DFT results

We ran LDA on TiC in P-6m2 and found that its density of states within about 0.2 eV of the Fermi level is 0.217 states/eV per atom and its mean Fermi velocity is 2.352 10⁵ m/s.

We ran vdW-DF3-opt1 on Ti2PtS6 in P-3m1 and found that its formation energy is -1.2 eV per atom.

When Cs2WBr6 (cesium hexabromotungstate(IV)) in Fm-3m is calculated with r2SCAN, the Poisson's ratio (Hill average) is 0.278, the longitudinal speed of sound in a polycrystal is 2.058 km/s, the transverse speed of sound in a polycrystal is 1.142 km/s and the elastic Debye temperature is 116.2 K.

We ran PBEsol on CaGd2NiO5 in Immm and found that its density is 7.054 g/cm³, its mean distance to the nearest neighbour is 2.162 Å, its lattice constant a is 3.671 Å, its lattice constant b is 5.623 Å, its lattice constant c is 11.25 Å and its mean distance from the Ca site to its 10 nearest neighbours is 2.804 Å.